Computed values

time-dependent r2SCAN run on Heusler AlFe₂V finished: main EELS peak energy (TDDFT) = 22.9 eV
r2SCAN run on hexagonal CFe₃ (P6₃22), (202̄1) slab finished: work function φ = 4.18 eV
r2SCAN run on Lu2(CN2)3 (R-3c) finished: high-frequency dielectric constant ε_∞ (r2SCAN) = 3.63
r2SCAN run on weberite-type O₇TaY₃ (C222₁) finished: low-frequency dielectric constant = 22.7
HSE06 run on tetragonal GeO₄Pb₂ (P4₂/mbc) finished: calculated energy band gap = 2.94 eV
a model fitted to full electron-phonon transport (PBEsol, on bands fitted to HSE06's, with spin-orbit coupling) run on Ga2AlN3 (Cmc21), carriers: holes finished: maximum p-type power factor (direction-averaged, from a model fitted to full matrix elements) = 29 μW/(cm K²)
r2SCAN+rVV10 run on tetragonal P₂Pa (P4/nmm) finished: shear elastic modulus = 69 GPa, Young's modulus = 176 GPa
r2SCAN, for the best-conducting or the mean polarisation run on orthorhombic AlMn₃V₂ (Cmmm) (remark: above a zero of ε1 at 0.96 eV that is too damped to count) finished: lowest plasmon excitation energy (polarization-averaged or polarized along the best-conducting direction) = 16.17 eV
HSE06 run on tetragonal Ag₂GeTe₄Zn (I4̄) finished: calculated energy band gap = 0.87 eV
DD-r2SCANH run on CaTiN2 (P4/nmm) finished: energy by which the lowest direct gap exceeds the band gap with the DD-r2SCANH functional = 0.00 eV
r2SCAN+rVV10 run on orthorhombic S₅Tl₂ (P2₁2₁2₁) finished: calculated energy band gap = 1.82 eV [lab value: S5Tl2 (phase not stated): band gap 1.5 eV]
r2SCAN run on hexagonal CSi₃Ti₅ (P6₃/mcm) finished: V/N = 13.8 Å³ per atom
r2SCAN run on orthorhombic AuIn₂Y (Cmcm) finished: total magnetic moment per atom = 0.00 Bohr magnetons per atom
HSE06 run on orthorhombic HfPS (Immm) finished: total magnetic moment per atom = 0.00 Bohr magnetons per atom
Boltzmann equation in r2SCAN+rVV10 run on Cu2HgGeTe3S (Cm) finished: off-diagonal share of the phonon thermal conductivity at 300 K (r2SCAN including dispersion interactions) = 3.99 %, mean relative phonon linewidth at 300 K (dispersion-corrected r2SCAN) = 2.9 %
Boltzmann equation in the hybrid HSE06 run on trigonal F₆MgNi₂ (P3̄1m) (remark: without scattering by spins) finished: highest-to-lowest directional ratio of lattice thermal conductivity κ_l at 300 K obtained by solving the BTE with HSE06 = 1.28, LTC in the most thermally resistive direction at 300 K from the phonon Boltzmann equation at the HSE06 level = 7.92 W/m-K, mean phonon thermal conductivity at 300 K from Boltzmann transport with the HSE06 hybrid functional = 9.41 W/m-K, κ_l,avg (HSE06, T = 300 K, grain size 20 nm) = 4.89 W/m-K
r2SCAN+rVV10 run on rhombohedral Au₃La₃Ni (R3̄) finished: E_f = -0.71 eV per atom
HSE06 with spin-orbit coupling where it matters, averaged at 300 K, over all directions run on defect chalcopyrite Ga₂Te₄Zn finished: direction-averaged hole mass from HSE06 = 0.53 mₑ
r2SCAN run on monoclinic As₂FeV (P2₁/m) finished: largest atomic magnetic moment = 2.58 μB, μ_0M_s = 0.00 T, abs(P(E_F)) = 0.00 %, FM stabilisation energy against the most favourable competing order = -64 meV per magnetic atom
perturbation theory (r2SCAN) run on hexagonal BaCF₂O₃Zn (P6₃/m) finished: ε_∞ (AMSET input) = 2.8
r2SCAN run on tetragonal Al₃Ti₂Zn₃ (P4mm) finished: E_f = -0.39 eV per atom
harmonic phonons in HSE06 (with PBEsol+U's Born charges) run on orthorhombic CaO₃V (Pnma) finished: HSE06 rms displacement of O along one axis at 298 K = 0.078 Å, average O phonon frequency (HSE06) = 423 cm⁻¹
r2SCAN run on tetragonal Fe₅Ga₃Ge₂ (P4/mmm), NM calculation finished: ρ_calc = 9.09 g/cm3, cohesive energy E_c = 3.73 eV per atom, Fermi-level density of states = 0.965 per eV per atom
AMSET (on r2SCAN's bands) run on Na2GeS3 (P21/c) finished: electron drift mobility in the photodiode = 7.2 cm²/(V s), mobility μ_p of holes in the photodiode material = 7.4 cm²/(V s)